At the r²SCAN+U+rVV10 level, VCaO₂ (space group R3̄m) shows a bulk modulus B_0 of 152 GPa.

According to r2SCAN, Ca3Si4 (space group P63/m) has a bulk modulus B_0 of 61 GPa.

At the r2SCAN level, NaHgSb (space group P63mc) shows a bulk modulus B_0 of 39 GPa.

At the PBEsol level, Zr₃HfC₂ (space group P3̄m1) shows a bulk modulus B_0 of 126 GPa.

At the r2SCAN level, Al₇Ag₄La₂Ca (space group Immm) shows a bulk modulus B_0 of 76 GPa.

At the r²SCAN+U level, SnMnF₆ (space group R3̄) shows a bulk modulus B_0 of 16 GPa.

At the r2SCAN level, HgAg₂GeSe₂S₂ (space group C2) shows a bulk modulus B_0 of 48 GPa.

According to r²SCAN+U, Li₄Ni₃CoP₄O₁₆ (space group Pm) has a bulk modulus B_0 of 109 GPa.